DFT results

Calculations on Hf3Rh2Cu (space group P4/mmm) with DFT (r2SCAN) yield a real part of the relative permittivity at 633 nm of -6.8 and an ε_2 at 633 nm of 11.
With DFT (r2SCAN), we obtain for Y4PtAsS2 (space group P2/m) a V_zz(As) of -1.88 ×10²¹ V/m², a quadrupole asymmetry parameter for arsenic of 0.59, an absolute value of eQV_zz/h at the arsenic nucleus of 14.2 MHz and an As NQR frequency ν_NQR (highest line) of 7.48 MHz.
Calculations on NbIrAuZn (space group P4mm) with DFT (r2SCAN) yield a Zn 3d orbital occupancy per atom of 10 and an occupied Zn 3d band centre relative to E_F of -7.49 eV.
With r²SCAN+U, we obtain for Cs3Np2Br9 (space group R-3c) a Cs 5p orbital occupancy per atom of 6.0, a band center ε_5p − E_VBM of occupied Cs states of -7.92 eV, a Np 6d orbital occupancy per atom of 1.8, a Np 5f orbital occupancy per atom of 4.2, a band center ε_5f − E_VBM of occupied Np states of -0.22 eV and a Br 4p orbital occupancy per atom of 5.5.
Calculations on Cr3Rh13 (space group Amm2) with DFT (r2SCAN) yield an average QTAIM atomic volume of Cr of 9.9 Å^3 and an average QTAIM atomic volume of Rh of 14.5 Å^3.
Calculations on Cs4HfTe4 (space group I-42m) with r²SCAN+rVV10 yield a convex hull distance ΔE_hull of 32 meV/atom, an E_coh per atom of 3.46 eV atom⁻¹, a density of 4.52 g/cc and a formation energy with SOC of -1.252 eV atom⁻¹.
With hybrid DFT (HSE06), we obtain for MnV4S8 (space group C2/m) a computed minimum direct band gap of 1.10 eV.
Calculations on CsLaMnTe3 (space group Cmcm) with r²SCAN+rVV10 yield a Cs 5p orbital occupancy per atom of 6.0, a band center ε_5p − E_VBM of occupied Cs states of -8.09 eV, a La 5d orbital occupancy per atom of 1.9, a La 4f orbital occupancy per atom of 0.2, a band center ε_4f − E_VBM of occupied La states of -0.74 eV and a Mn 3d orbital occupancy per atom of 5.4.
With DFT (r2SCAN), we obtain for La2NiAu (space group Pmc21) a Ni–Au nearest-neighbor distance of 2.87 Å, a La–Ni nearest-neighbor distance of 2.96 Å and a La–Au nearest-neighbor distance of 3.08 Å.
With DFT (r2SCAN), we obtain for PdAu2Sn4 (space group C2/m) a V_zz(Pd) of -3.46 ×10²¹ V/m², a quadrupole asymmetry parameter for palladium of 0.38, an absolute value of eQV_zz/h at the palladium nucleus of 55.2 MHz and a Pd NQR frequency ν_NQR (highest line) of 16.1 MHz.
Calculations on CsEuAsS3 (space group P2_1/c) with r²SCAN+rVV10 yield a mean net atomic charge of Cs from Bader analysis of 0.81 e, a mean net atomic charge of Eu from Bader analysis of 1.52 e, a mean net atomic charge of As from Bader analysis of 0.71 e and a mean net atomic charge of S from Bader analysis of -1.01 e.
With DFT (r2SCAN), we obtain for CsIn(CO3)2 (space group R-3) a hole effective mass in the ab plane of 4.7 m0 and a hole effective mass along the c axis of 50 m0.